With RPBE, we obtain for Mn at the Σ17(410)[001] STGB in fcc Cu (0.79 nm² per solute atom) (remark: the same calculation in r2SCAN missed its lab check) a segregation energy at the most stable site, relative to a substitutional site in bulk Cu (negative = favorable segregation) of -0.38 eV.